DFT results

formula, space group, case, functional, remark, specific surface energy [J/m2]
Li4OBr2, I4/mmm, "(100) surface, film thickness 7.8 Å", WC, doubtful: it includes the strain energy of another functional's geometry, 0.4
Ga3Pd, Cmcm, "(100) surface, film thickness 6.8 Å", HSE, doubtful: it includes the strain energy of another functional's geometry, 0.9
Al5CuCo4, P4/mmm, "(101) surface, film thickness 11.1 Å", GGA-PBEsol, -, 2.8
Fr3As, P63/mmc, "(0001) surface, 22.7 Å film", HISS, doubtful: it includes the strain energy of another functional's geometry, 0.1
L12 Al3Zr, -, "(111) surface, film thickness 7.1 Å", GGA-PBEsol, -, 1.3
Zr3B4, Immm, "(100) surface, film thickness 8.0 Å", HSE, doubtful: it includes the strain energy of another functional's geometry, 3.1
Sc3As2S, Immm, "(010) surface, film thickness 5.3 Å", SevenNet-l3i5 (machine-learned potential), -, 0.5
InCuAuTi, F-43m, "(110) surface, film thickness 9.0 Å", HSE, doubtful: it includes the strain energy of another functional's geometry, 1.3
CuPd2Hf, P4/mmm, "(110) surface, film thickness 7.1 Å", PET-OMat-S (machine-learned potential), -, 1.4
MnB, Cmcm, "(001) surface, 8.8 Å film", HSE, doubtful: it includes the strain energy of another functional's geometry, 2.5
Ti4RuPd, P4/mmm, "(101) surface, 11.7 Å film", GGA-PBEsol, -, 2.4
Bi2KRbO4, C2, "(100) surface, film thickness 9.8 Å", r²SCAN, -, 0.5
Pd3IrAs8, R-3, "(0001) surface, film thickness 6.9 Å", GGA-PBEsol, "doubtful: the cells may differ in a second way, such as a distortion that only some of them made, so their differences needn't come from the stated change", 1.4
YZr4Ru5, P4/mmm, "(110) surface, 9.2 Å film", vdW-DF2, doubtful: it includes the strain energy of another functional's geometry, 1.8
SrMgIrO6, P312, "(11-20) surface, 7.8 Å film", r²SCAN, -, 0.6
Bi8Pd3Pt, R-3, "(0001) surface, film thickness 11.7 Å", PET-OMAD-S (machine-learned potential), -, 0.7